PBE+D3(BJ) gives Sb$_\text{Te}^{×}$ (site 1 of 5) in ordered Sb$_2$Se$_{0.5}$Te$_{2.5}$ (#1) (30-atom cell, μ$_i$ = μ$_i$(pure element)) (remark: doubtful) an energy of formation of 0.41 eV.